Calculated properties

- gas-phase reaction Pt(CO)3(PMe3) → Pt(CO)3 + PMe3: CCSD(T)//PBE0-D3(BJ) (remark: not checked against measurements) reaction enthalpy for bond cleavage at 298 K 108.6 kJ mol⁻¹
- bare Cu(111), reaction Ru(EtCp)2 → C14H17Ru* + H* (by C-H scission; Ru(EtCp)2 = bis(ethylcyclopentadienyl)ruthenium) at a full inhibitor layer of pivalic acid (bound by tBuCOOH → C5H9O2* + ½ H2; 3.4 per nm²), 1.48 nm² cell, gas at 10 Pa: transition-state theory on r²SCAN+rVV10 (remark: not checked against measurements; an unconfirmed saddle; the inhibitors move aside, over an unknown barrier; with estimated vibrations) Arrhenius activation energy of the surface reaction starting from the adsorbed state at 250 °C 1.83 eV, log10 of the pre-exponential factor for the reaction from the adsorbed state in s⁻¹ at 250 °C 13.9, log10 of the first-order rate constant for reaction of the adsorbed species, in s⁻¹, at 250 °C -3.8, base-10 logarithm of the reverse rate coefficient in s⁻¹ at 250 °C 9.9, log10 of the reaction probability at 250 °C -17.8
- amorphous In-Ga-Zn-O (In:Ga:Zn = 3:1:1), O atom (neighbours Ga at 1.85 Å (which has 3 O), In at 2.26 Å (6 O), In at 2.35 Å (6 O), In at 2.51 Å (7 O); 3.23 Å from the defect) at an O vacancy (charge +1; the missing O was bonded to 3 In and 1 Ga; nearest metals In at 1.9 Å, Ga at 2.0 Å, In at 2.7 Å, In at 2.7 Å and In at 3.6 Å): HSE06 on r²SCAN geometries (remark: a learned potential made the glass; this form is never the stable one in HSE06) s contribution to the local spin moment in the PAW sphere 0.003 electrons, p-projected spin density integrated over the atomic PAW sphere 0.039 electrons
- zinc-blende AlP (F-43m), Zr on Al's site, charge +1, no free-carrier scattering, 1e20 defects/cm³: HSE06 (partly with r²SCAN force constants) + T-matrix and Boltzmann transport (remark: the same calculation in r2SCAN missed its lab check on dopants that give free carriers; from a small supercell, whose images affect the defect strongly) κ_L (300 K, defect mass perturbation only) 53.5 W m-1 K-1
- CoH(PF₃) adsorbed on the Si-terminated CoSi₂(111) surface: rev-vdW-DF2 nearest surface Si distance from adsorbate Co 2.32 Å, shortest Co-Co bond length at the adsorbate/surface interface 2.52 Å, nearest surface Co distance from adsorbate H 1.70 Å, internal Co-P bond length of the adsorbate 2.06 Å, internal F-P bond length of the adsorbate 1.58 Å, internal Co-H bond length of the adsorbate 1.62 Å
- gas-phase reaction Si(NMe2)(OMe)3 → Si(NMe2)(OMe)2 + OMe: a collision-limit estimate on r²SCAN-D4//PBE0-D3(BJ) (remark: not checked against measurements) log₁₀ of the upper-bound high-pressure-limit rate coefficient in s⁻¹ at 200 °C -32.8, log₁₀ of the upper-bound high-pressure-limit rate coefficient in s⁻¹ at 300 °C -23.7, log₁₀ of the upper-bound high-pressure-limit rate coefficient in s⁻¹ at 400 °C -17.3
- amorphous In-Ga-Zn-O (In:Ga:Zn = 1:1:4), O atom (neighbours Zn at 1.94 Å (which has 5 O), Zn at 2.02 Å (4 O), In at 2.08 Å (5 O), Zn at 2.19 Å (4 O); 2.21 Å from the defect) at an O vacancy holding one H (charge -1; as H on metal; the missing O was bonded to 1 In and 3 Zn; nearest metals Ga at 1.5 Å, In at 1.8 Å, Zn at 2.5 Å, Zn at 2.6 Å and Zn at 3.3 Å): LAK ΔSCF on r²SCAN geometries (remark: not checked against measurements; a learned potential made the glass; metals trap two of the electrons, and in HSE06 such forms are almost never as stable as charge +1; without the cell's charged background, about 0.2 eV higher per unit of positive charge) ΔBE(O 1s) relative to the O mean in the defect-free film -1.47 eV
- cristobalite-like GeSe2 (I-42d), Sn on Se's site: r²SCAN+rVV10 with HSE06 band edges trap level E_t − E_v (2+/0) 0.59 eV, trap depth E_c − E_t (2+/0) 1.78 eV, trap level E_t − E_v (0/2-) 1.74 eV, trap depth E_c − E_t (0/2-) 0.64 eV
- Cl in place of one Ni atom 4.0 Å below the Ni/Si-terminated NiSi(111) surface, axes b < a < c, Cl relaxes off the site: RPBE on rescaled rev-vdW-DF2 geometries (remark: the same calculation in rev-vdW-DF2 missed its lab check on pure metals; metastable, as a structure with a displaced host atom lies over 1 eV lower) formation energy of substitutional Cl on the Ni site, with μ_Cl from gas-phase HCl − ½ H₂ and μ_Ni from ferromagnetic bulk Ni 5.36 eV
- the gas-phase reaction Ga(iPr-amd) + H2O → Ga(OH) + HiPr-amd, iPr-amd: N,N'-diisopropylacetamidinato: CCSD(T)//PBE0-D3(BJ) (remark: not checked against measurements) reaction enthalpy change, ΔH_rxn (298 K) -1.9 kJ mol⁻¹
- gas-phase reaction La(OtBu)3 + H2O → La(OH)(OtBu)2 + tBuOH: ωB97M-V//PBE0-D3(BJ) (remark: not checked against measurements) reaction enthalpy change, ΔH_rxn (298 K) 7.9 kJ mol⁻¹, ΔG (298 K, 1 bar) -5 kJ mol⁻¹, ΔG (500 K, 1 bar) -16 kJ mol⁻¹, ΔG (700 K, 1 bar) -29 kJ mol⁻¹
- amorphous SiO2 with 4.1 Si-CH3 per nm², etch step (*O)3Si(CH3) + HF(g) → (*O)2SiF(CH3) + *OH (HF breaking the Si-O back bond), at the Si that starts bonded to O at 1.62, O at 1.64, O at 1.67 and C at 1.85 Å, whose 1.62 Å bond breaks, 1.45 nm² cell: transition-state theory on rev-vdW-DF2//r²SCAN+rVV10 (remark: r2SCAN+rVV10 missed its lab check on barriers; may include the release of crowding strain; one patch of a glass that a learned potential made; one site of one small amorphous model) log10 of the elementary-step rate per free surface site in s⁻¹ from the gas at p = 1 Torr and T = 25 °C -8.5, log10 of the elementary-step rate per free surface site in s⁻¹ from the gas at p = 1 Torr and T = 250 °C -3.9, log10 of the elementary-step rate per free surface site in s⁻¹ from the gas at p = 1 Torr and T = 600 °C -1.3, log base 10 of the per-second reaction rate constant of the adsorbed species at 25 °C -5.2, log base 10 of the per-second reaction rate constant of the adsorbed species at 250 °C 2.0, log base 10 of the per-second reaction rate constant of the adsorbed species at 600 °C 5.8
- scandium trialuminide (#221), suspended 1.55 nm diameter [110]-oriented nanowire, 64 atoms per unit cell, composition Al₄₈Sc₁₆, T = 300 K, transport along the wire axis: RPBE on rescaled r²SCAN geometries (remark: not checked against measurements) ballistic Landauer conductance 7.33 G₀, G_ballistic/A 0.293 ×10¹⁵ S/m², bulk-normalized ballistic conductance per area 0.522, conductivity relative to bulk at the same constant relaxation time 0.216
- N-for-O substitution at the (100) 180° domain wall of tetragonal PbTiO₃, a and b locked to those of SrTiO₃, defect with q = -1 at (0, 0.5, 0.5) (non-polar parent cell, fractional), A_wall = 65 Å² per defect, flat-wall switching path: r²SCAN on r²SCAN+rVV10 geometries (remark: not checked against measurements; uncorrected for its images' field, which can attract the wall) energy barrier for the domain wall to step through the defect in the easier direction 0.284 eV, barrier to the wall stepping through the defect in the less favorable direction 0.311 eV, overall barrier to wall passage through the defect, lower-barrier direction 0.368 eV, highest overall energy barrier for domain-wall motion past the defect in the harder direction 0.369 eV
- clean W(110), tetrakis(dimethylamido)hafnium adsorbed on a full inhibitor layer of 1,2-ethanedithiol (bound by ethanedithiol → C2H4* + 2 S* + H2; 2.0 per nm²), less one molecule per cell,, in-plane cell area 1.48 nm²: optB88-vdW//r²SCAN+rVV10 (remark: not checked against measurements) adsorption energy for molecular (undissociated) adsorption, negative if favorable -1.45 eV
- bare GaN (10-10) substrate, surface Ga atom (bonded to 3 N, and to C of the adsorbate; 0.2 Å above the adsorbate-free surface's top heavy atom) beside reacted InMe3 (split into CH3In (on Ga and N), CH3 (on N) and CH3 (on Ga)), at a coverage of 1.01/nm²: HSE06 ΔSCF on r²SCAN+rVV10 geometries (remark: its lab check passed, but had no case like this; its calibration, in a metal, may not carry over; other products may be lower) Ga 2p3/2 BE (vs. E_vac of the adsorbate-free surface, one-point calibration to experiment) 1120.96 eV
- CsCl-type MgAu: RPBE + Boltzmann transport with electron-phonon scattering (remark: the same calculation in r2SCAN missed its lab check) resistivity due to electron-phonon scattering at 295 K 6.10 micro-ohm cm, electron mean free path λ at 295 K, from the ρλ product and the phonon-limited resistivity 14.9 nm
- the gas-phase ion-pair formation e⁻ + Ir(O)H2 → IrH2⁺ + O⁻ + e⁻: PBE0-D3(BJ)//ωB97X-D3(BJ) (remark: not checked against measurements) thermochemical threshold E_th(0 K) 11.87 eV
- the gas-phase reaction Si(OH) → Si + OH: ωB97M-V//PBE0-D3(BJ) (remark: not checked against measurements) reaction enthalpy for bond cleavage at 298 K 496.9 kJ mol⁻¹, ΔG (298 K, 1 bar) 463 kJ mol⁻¹, ΔG (500 K, 1 bar) 440 kJ mol⁻¹, ΔG (700 K, 1 bar) 416 kJ mol⁻¹
- a free-standing (110) film of 8 cation layers cut from tetragonal (P42/nmc) Hf0.5Zr0.5O2, indexed on a 3.6 × 3.6 × 5.2 Å cell, Hf and Zr in alternate planes, bare: r²SCAN+rVV10 (remark: not checked against measurements; it may have no barrier to the lower form; only metastable) σ_surf along the 5.06 Å cell vector (tension-positive convention) 2.63 N/m, in-plane surface stress normal to the 5.06 Å lattice vector (positive = tensile) 5.02 N/m, shear surface stress along the 5.06 Å cell edge (absolute value) 0.03 N/m
- the gas-phase dissociative ionization e⁻ + ZnH(vinyl) → Zn(vinyl) + H⁺ + 2 e⁻: CCSD(T)//ωB97X-D3(BJ) (remark: not checked against measurements) thermochemical threshold E_th(0 K) 17.03 eV
- aqueous cleavage of the Ti-N bond of Ti(NH2)3-NHTi(NH2)3 (a cluster model of a nitrogen-rich nitride of Ti) by acid hydrolysis with H3O⁺, 1 M etchant, +3 explicit H2O, hydrolytic cleavage: ωB97M-V/SMD//B3LYP-D4 (remark: this method missed its lab check; the metal has fewer neighbors than in many solids, so may react far more easily than its film; the metal may hold too few waters; ωB97M-V's barriers on metals are below measured ones; forms with a further bridge, which can be much lower, were left out) overall free-energy barrier ΔG‡ (25 °C, largest climb from the reactants or any earlier minimum) 50.3 kJ mol⁻¹, log₁₀(k_TST/s⁻¹) per bond (25 °C, [etchant] = 1 M) 4.0
- pseudomorphic V on TiN(111), θ_O = 1 ML on the sites of the next N plane, θ = 1 ML: r²SCAN+rVV10 (remark: an idealized termination) work function 3.78 eV, minimum interatomic distance between the first monolayer and substrate O 1.94 Å, Bader charge per atom in the first layer 0.36 e, size of the outermost atomic layer's Hirshfeld spin moment, per atom 2.85 μ_B, surface d-band center vs. E_F, top layer 1.06 eV
- O-bound (ethylcyclopentadienyl)ruthenium fragment from the reaction of (EtCp)2Ru with surface O-H (byproduct EtCpH) on amorphous Ta₂O₅ having 4.7 OH per nm², reaction Ru(EtCp)* + H2 → RuH* + EtCpH, 1.27 nm² supercell, gas pressure 10 Pa: transition-state theory on ωB97M-V//r²SCAN+rVV10 (remark: not checked against measurements; a lower path may exist; one patch of a glass that a learned potential made; the adsorbed molecule has a nearly broken bond; the saddle covers only part of the step; the slab has a lower form; with estimated vibrations) log10 of the first-order rate constant for reaction of the adsorbed species, in s⁻¹, at 250 °C -2.5